Computed values

K2CuO2, (110) film, about 11 Å thick (on the ordered crystal's own axes), with Ni for the outermost Cu / HSE06 (remark: doubtful) / calculated band gap: 2.1 eV
Ti7As2S2 in Imm2 / r2SCAN+rVV10 / density of states within about 0.4 eV of the Fermi level: 0.610 states/eV per atom
Sr2Pd5Au5 in Pmmm, In substituting for Au (12-fold site), 1 in 10 / MS-B86bl / density of states within about 0.4 eV of the Fermi level: 0.426 states/eV per atom
orthorhombic BH$_{3}$S in Pmc2$_{1}$, Se-on-S substitution, 1-in-12 replacement / CAM-B3LYP / calculated widest gap near the Fermi level: 9.111 eV / calculated gap between filled and empty levels: 9.111 eV